Computed values

PBEsol gives the Co4Fe5 (110) surface in I4/mmm, tetragonal (17.8 Å slab) a WF of 4.98 eV. HSE03 predicts that Fe_{Pd} in a sheet of PdGeS3 (substitution level 1/4) has a calculated energy of the lowest unoccupied state relative to the highest occupied state of 1.120 eV. PET-OMat-S (machine-learned potential) gives Be substituting for Fe in hcp Fe in P63/mmc (1 in 36) (remark: doubtful: it relaxed to a cell whose proportions differ from the given one's by over 8%) an energy of substitution of 0.05 eV. PBEsol predicts that a neutral Pt vacancy (5-fold site) in Ca2Pt3AgGe4 in P-4m2 (30-atom cell) has a density of states within about 0.4 eV of the Fermi energy of 0.459 states/eV per atom. optB88-vdW gives Hg substituting for Al in CoAl2S4 in I41/amd (1 in 8) (remark: not the ground state; doubtful: it includes the strain energy of another functional's geometry) an energy of substitution of 3.52 eV. r²SCAN gives the (100) surface of SrPdZnSn2 in P4/nmm (4.5 Å film) an average nearest-neighbor distance of 2.787 angstrom, a film thickness measured between the outermost atomic centers of 2.663 angstrom and a shortest nearest-neighbor distance of 2.659 angstrom. SOGGA predicts that Cd4PdNi2 in I4/mmm, tetragonal has a calculated band-gap energy of 0.00 eV. r²SCAN predicts that Hf_{Ni} in wolframite-type nickel molybdate in P2/c, monoclinic (substitution level 1/4) (remark: not the ground state) has a net spin magnetization integrated over the cell of 4 μ_B and a largest local spin magnetic moment μ_spin of 1.589 μ_B. PBEsol predicts that Hf2YN3 in P-3m1, trigonal has a V/N of 12.2 Å³/atom. PBEsol gives the Ir2Ba (001) surface in P4332, cubic (8.4 Å slab) a density of states within about 0.2 eV of the Fermi energy of 0.705 states/eV per atom. r²SCAN gives Zr8C4O3 in C2/m, monoclinic a unit-cell edge length a of 9.283 angstrom, a lattice parameter b of 9.326 angstrom and a cell parameter along the c axis of 6.561 angstrom. HSE06 gives the (11-20) surface of Sc4SnC2Se in P-6m2 (5.1 Å film) an electron affinity χ of 3.25 eV.